{"compound": "metal-ferroelectric-metal stack of (111)-oriented Pca2_1 Hf0.5Zr0.5O2 and V(111) electrodes at zero bias", "system": "6 cation planes thick, ordered alloy, bcc V strained to fit the film, abrupt single-domain model, polarization counted from cubic fluorite", "method": "RPBE on r2SCAN+rVV10 geometries", "remark": "not checked against measurements; an electrode reconstructed", "electric field across the film thickness (negative when opposing the polarisation) [MV/cm]": 1.2}
{"compound": "CoCp(CO)2 adsorbed on bare Cu2O(111)", "system": "coverage 0.81 per nm², intact", "method": "RPBE-D3//r2SCAN+rVV10", "remark": "not checked against measurements; the surface is metastable, as it has a lower form; a bond of the surface opens", "E_ads (negative for stable adsorption) [eV]": -1.45}
{"compound": "the gas-phase dissociation HfCl3(NHMe) → HfCl3 + NHMe", "method": "ωB97M-V//ωB97X-D3(BJ)", "remark": "not checked against measurements", "dissociation energy at 0 K [eV]": 4.42}
{"compound": "clean (100) surface of germanium with p(2×2) ordering of buckled dimers", "system": "In atom (in C2H6In; bonded to 2 C, and to Ge of the surface) of reacted InMe3 (split into C2H6In (on Ge) and CH3 (on Ge)), coverage 0.78 per nm²", "method": "HSE06 ΔSCF on r2SCAN+rVV10 geometries", "remark": "its lab check passed, but had no case like this; its calibration, in a metal, may not carry over; other products may be lower", "In 3d5/2 binding energy (referenced to the vacuum level of the adsorbate-free surface, calibrated to one measured line) [eV]": 449.25}
{"compound": "bare W(110) surface", "system": "reaction OctSH → C8H17S* + H* (OctSH = 1-octanethiol), 1.48 nm² cell, gas at 10 Pa", "method": "transition-state theory on optB88-vdW//r2SCAN+rVV10", "remark": "r2SCAN+rVV10 missed its lab check on sticking probabilities; crowded by its periodic images; with estimated vibrations", "base-10 logarithm of the per-site net rate in s⁻¹ at 150 °C, assuming no competing reactions": 4.3, "base-10 logarithm of the per-site net rate in s⁻¹ at 250 °C, assuming no competing reactions": 4.3, "base-10 logarithm of the per-site net rate in s⁻¹ at 350 °C, assuming no competing reactions": 4.2, "base-10 logarithm of the per-site net rate in s⁻¹ at 450 °C, assuming no competing reactions": 4.2}
{"compound": "amorphous multicomponent oxide with In, Ga and Zn cations in a mole ratio of 4:2:3", "system": "O atom (bonded to 2 In and 2 Zn at 2.09 to 2.16 Å), defect-free, quenched sample 3", "method": "r2SCAN with semicore states", "remark": "such values missed their lab check; a learned potential made the glass; the sign means little, as η is near 1", "oxygen-17 quadrupolar coupling C_Q [MHz]": 1.85}
{"compound": "breaking of the Mo–O bond in the MoO3 model compound MoO2(OH)-OMoO2OH by ethanoic acid under aqueous conditions", "system": "3 further explicit waters, etchant at 1 mol/L, a path on which the metal first binds the new group", "method": "PBE0-D3(BJ)/SMD//B3LYP-D4", "remark": "this method missed its lab check; the change with temperature is unreliable; rough, as its top isn't a saddle; B3LYP-D4 and ωB97M-V disagree, so the saddle may be misplaced; the metal has fewer neighbors than in many solids, so may react far more easily than its film; the metal may hold too few waters; ωB97M-V's barriers on metals are below measured ones; forms with a further bridge, which can be much lower, were left out", "decadic logarithm of the Eyring–Polanyi rate per bond in s⁻¹ at 80 °C with etchant at 1 mol dm⁻³": 6.1}
{"compound": "fluorinated w-ZnO(10-10) (11.9 F/nm²)", "system": "ligand transfer F* + Si(CH3)3(NMe2) → NMe2* + SiF(CH3)3, which hands NMe2 to a top Zn atom (originally bonded to 4 F and 1 O), 1.34 nm² cell", "method": "RPBE//r2SCAN+rVV10", "remark": "not checked against measurements; includes a rearrangement after desorption; its electronic state is in doubt; the path was followed in a higher electronic state; the surface is metastable, as it has a lower form", "desorption energy (E_des) of the gas-phase product [eV]": -1.48}
{"compound": "single Li atom on freestanding pristine monolayer 1H-NbS2", "method": "r2SCAN+rVV10 on rev-vdW-DF2 geometries", "remark": "this method missed its lab check; noisy, as this method makes the sheet falsely magnetic", "Eb at the lowest-energy site, relative to the free atom (positive = bound) [eV]": 3.67, "ETS − E_free atom for penetration through the sheet [eV]": 0.98}
{"compound": "gas-phase reaction Ru(CO)5 → Ru(CO)4 + CO", "method": "CCSD(T)//PBE0-D3(BJ)", "remark": "the same calculation in ωB97M-V missed its lab check", "reaction enthalpy ΔrH at T = 298 K [kJ mol⁻¹]": 124.1}
{"compound": "freestanding (010)-oriented antipolar Pbca HfO2 thin film with a thickness of 6 cation layers", "system": "indexed on a 10.0 × 5.2 × 5.0 Å cell, at +3% biaxial strain, bare", "method": "LDA on r2SCAN+rVV10 geometries", "remark": "not checked against measurements", "specific surface energy (mean of both faces, relative to the equally strained crystal) [J m-2]": 1.69, "formation energy from unstrained monoclinic (P21/c) bulk [meV per cation]": 615.1, "parent-crystal energy at the film's strain, referenced to the bulk monoclinic P21/c phase at zero strain [meV per cation]": 145.6, "absolute electrostatic potential energy difference between the vacuum regions on either side of the slab [eV]": 0.00}
{"compound": "Hf1 Se1 Si1", "space_group": "P4/nmm", "system": "r2SCAN structure", "method": "HSE06 + Boltzmann transport with a constant mean free path", "remark": "the same calculation in r2SCAN missed its lab check; so anisotropic that a polycrystal's value can lie far from the mean", "Hall carrier concentration nH at 295 K (from the magnitude of the mean RH) [×10²² cm⁻³]": 0.341, "Hall mobility at 295 K divided by the mean free path in nm [cm² V⁻¹ s⁻¹]": 5.75}
{"compound": "a-InZnO (In:Zn = 1:1)", "system": "Zn atom (bonded to 4 O at 1.90 to 2.07 Å), defect-free, quenched sample 4", "method": "HSE06 on r2SCAN geometries", "remark": "such values missed their lab check; a learned potential made the glass", "⁶⁷Zn NMR quadrupolar coupling parameter C_Q [MHz]": 16.8}
{"compound": "parallel bilayer of SnSe2 midway between AbC AbC and AbC BcA stacking", "system": "sites lettered from the bottom, anions in capitals", "method": "r2SCAN+rVV10", "remark": "not checked against measurements", "interlayer sliding energy measured from the AbC AbC registry [meV per unit cell]": 25.37, "vdW gap d_vdW (atomic plane to atomic plane) [Å]": 3.289}
{"compound": "the reaction SiCl2CH3* → CH3* + SiCl2* on Si-terminated NbSi2(10-12)", "method": "harmonic transition-state theory on RPBE//rev-vdW-DF2", "log10 kf(200 °C) in s⁻¹": 0.7, "log10 kf(300 °C) in s⁻¹": 2.7, "log10 kf(400 °C) in s⁻¹": 4.1, "log10 of the site-normalized backward rate constant in s⁻¹ at unit coverages, 300 °C": 2.3}
{"compound": "α-cristobalite SiO2(101) with 4.9 single silanols per nm²", "system": "C atom (bonded to 3 H and C) of intact adsorbed AlH3(NEtMe2), coverage 0.61 per nm²", "method": "r2SCAN ΔSCF on r2SCAN+rVV10 geometries", "remark": "not checked against measurements", "core-level C 1s binding-energy shift (relative to C bonded to 3 H and C in gaseous AlH3(NEtMe2)) [eV]": -0.61, "initial-state part of the C 1s shift (relative to C bonded to 3 H and C in gaseous AlH3(NEtMe2)) [eV]": 0.11, "final-state (screening) part of the C 1s shift (relative to C bonded to 3 H and C in gaseous AlH3(NEtMe2)) [eV]": -0.72}
{"compound": "bare Si(001)-2×1 surface", "system": "reaction SiH2Cl2(g) → SiHCl2* + H* (dissociative adsorption; SiHCl2 goes to the As atom and H to the Si atom) at the two atoms of one dimer (bare Si and bare As), 2.36 nm² cell", "method": "r2SCAN+rVV10", "remark": "this method missed its lab check on barriers", "transition-state energy relative to the adsorbed state [eV]": 0.71, "transition-state energy relative to the separated reactants [eV]": 0.25, "ΔE‡_rev [eV]": 1.50, "energetic span of the reaction path (largest rise from any state to a later one) [eV]": 0.71}
{"compound": "aqueous cleavage of the Ge-H bond of GeH(GeH3)2-H (a cluster model of germanium) by water (helped by HF)", "system": "3 further explicit waters, etchant at 1 mol/L, direct path with no adduct", "method": "PBE0-D3(BJ)/SMD//B3LYP-D4", "remark": "this method missed its lab check", "ΔG(separated reactants → reactant complex) at 25 °C [kJ mol⁻¹]": 24.0, "Gibbs free energy of activation for Ge–O bond formation, Ge–H bond cleavage and H transfer at 25 °C relative to the separated reactants [kJ mol⁻¹]": 151.9, "ΔG(separated reactants → product complex) at 25 °C [kJ mol⁻¹]": 26.9}
{"compound": "Co_Al substitutional defect at the coincidence interface between Al3Sc(111) and O-terminated SiO2(0001) (α-quartz)", "system": "one solute atom per 0.87 nm², matched at 3:4 surface cells, rotated by 30°, SiO2 strained by 1.7% and 1.7%", "method": "DFT-r2SCAN", "remark": "not checked against measurements; an idealized interface, with no sites tried inside the SiO2; the partner has distorted; a lower structure may exist; the solute relaxes over 1 Å off that site", "segregation energy at the most stable site, relative to a substitutional site in bulk Al3Sc (negative = favorable segregation) [eV]": -1.16}
{"compound": "the gas-phase dissociative ionization e⁻ + GeCl2I → GeClI⁺ + Cl + 2 e⁻", "method": "r2SCAN-D4//ωB97X-D3(BJ)", "remark": "not checked against measurements", "thermodynamic threshold energy at 0 K [eV]": 11.57}
{"compound": "amorphous multicomponent oxide with In, Ga and Zn cations in a mole ratio of 1:1:4", "system": "Zn atom (bonded to 4 O; 3.56 Å from the defect) at an O vacancy holding one H (charge -1; as H on metal; the missing O was bonded to 1 In, 1 Ga and 1 Zn; nearest metals Ga at 2.0 Å, In at 2.1 Å, Zn at 2.4 Å, In at 3.2 Å and Zn at 3.5 Å)", "method": "LAK on r2SCAN geometries", "remark": "such values missed their lab check; a learned potential made the glass; it may ionize in a larger cell; metals trap two of the electrons, and in HSE06 such forms are almost never as stable as charge +1", "⁶⁷Zn NMR quadrupolar coupling parameter C_Q [MHz]": 29.2}
{"compound": "gas-phase dissociative ionization e⁻ + InMe2(NHtBu) → InMe(NHtBu) + CH3⁺ + 2 e⁻", "method": "B2GP-PLYP-D3(BJ)//ωB97X-D3(BJ)", "remark": "not checked against measurements", "thermodynamic threshold energy at 0 K [eV]": 12.43}
{"compound": "monoclinic ZrO2", "space_group": "P21/c", "system": "interstitial H, net spin 1 μB at charge 0 and 0 μB at charge -1, in a metastable form at charge 0", "method": "HISS + one-dimensional multiphonon theory with HSE06 coupling", "remark": "one charge is never the lowest (negative U); one vibration describes it poorly; the host also self-traps holes; other routes probably dominate; near or past the s-wave limit, so it only shows fast capture; depends on where the coupling is taken; such values missed their lab check badly, and real capture can be far faster", "direct multiphonon hole capture cross-section at room temperature, charge state -1 [cm²]": 2e-17}
{"compound": "gas-phase dissociation MgH(vinyl) → MgH + C2H3", "method": "B2GP-PLYP-D3(BJ)//ωB97X-D3(BJ)", "remark": "not checked against measurements", "dissociation energy at 0 K [eV]": 3.05}
{"compound": "amorphous In-Zn oxide (In:Zn = 1:5)", "system": "O atom (bonded to 4 Zn at 1.89 to 2.02 Å), defect-free, quenched sample 2", "method": "DFT-r2SCAN", "remark": "such values missed their lab check; a learned potential made the glass", "oxygen-17 quadrupolar coupling C_Q [MHz]": -1.49, "asymmetry parameter η of the electric field gradient tensor": 0.69}
{"compound": "O3≡Si• dangling bond near the SiO2/Si(110) interface", "system": "4.3 Å into the amorphous SiO2 from interface 2", "method": "DFT-HSE06", "remark": "one site in one model; this method missed its lab check", "+1/0 trap level above the silicon valence band edge [eV]": 0.85}
{"compound": "dissociation of adsorbed cyclo[C(CHCH2)CHCHCHCH] into cyclo[C(CHCH)CHCHCHCH]* and H* on Ru(0001)", "method": "r2SCAN+rVV10//rev-vdW-DF2", "remark": "the same calculation in rev-vdW-DF2 missed its lab check", "activation barrier relative to the adsorbed reactant [eV]": 0.42}
{"compound": "bare TiN(100)", "system": "reaction Hf(OiPr)4 → C12H27HfO4* + H* (by C-H scission, on the surface's metal atoms; Hf(OiPr)4 = tetraisopropoxohafnium), 1.78 nm² cell", "method": "r2SCAN+rVV10", "QTAIM charge of the reacting Ti atom at the transition state [e]": 1.84, "QTAIM charge of the reacting C atom at the transition state [e]": -0.26, "QTAIM charge of the reacting H atom at the transition state [e]": -0.22}
{"compound": "gaseous WOCl4(NHMe2)", "system": "name: tetrachloro(dimethylamine)oxotungsten", "method": "B2GP-PLYP-D3(BJ)//ωB97X-D3(BJ)", "remark": "not checked against measurements", "vertical IE [eV]": 10.60, "adiabatic ionization potential (cation consists of loosely bound fragments) [eV]": 8.84, "VEA [eV]": 2.86, "adiabatic electron affinity [eV]": 3.15, "vertical electron detachment energy of the anion [eV]": 3.31}
{"compound": "pristine Cu(111)", "system": "C atom (bonded to F and 2 C, and to Cu of the surface; one of 2 alike) of intact adsorbed hexafluorobutadiene, coverage 1.14 per nm²", "method": "r2SCAN on r2SCAN+rVV10 geometries", "Bader charge on C in the ground state [e]": 0.57, "Q_Bader of C (final state, incl. core-hole charge) [e]": -0.53, "extra electrons in the adsorbate's Bader volumes with the core hole relative to the ground state (overestimate of charge transfer)": 0.78}
{"compound": "loss of one H from SiH3OC(CH3)(CHC(CH3)(O))* to form SiH2OC(CH3)(CHC(CH3)(O))* and H* on platinum (111)", "method": "harmonic transition-state theory on rev-vdW-DF2", "remark": "this method missed its lab check on barriers; a lower, chelated state may have been missed; it probably has a faster way to split; the saddle is mainly another motion than the bond's breaking", "log10 kf(200 °C) in s⁻¹": 12.3, "log10 kf(300 °C) in s⁻¹": 12.3, "log10 kf(400 °C) in s⁻¹": 12.3}
{"compound": "Si0.5Ge0.5(100)-(2×1) slab with every dimer atom bonded to a single F", "system": "etch step (*Si)2GeF2 + HF(g) → (*Si)GeF3 + *SiH (HF breaking the Ge-Si back bond; once the site has reacted with 1 F2), at a site where one Ge atom starts bonded to F at 1.72, F at 1.77, Si at 2.39, Si at 2.40 Å, 1.22 nm² cell", "method": "ωB97M-V//r2SCAN+rVV10", "remark": "r2SCAN+rVV10 missed its lab check on barriers; one random arrangement of the alloy", "ΔE‡ relative to the adsorbed state [eV]": 2.22, "transition-state energy relative to the separated reactants [eV]": 1.68, "activation barrier in the reverse direction [eV]": 1.99}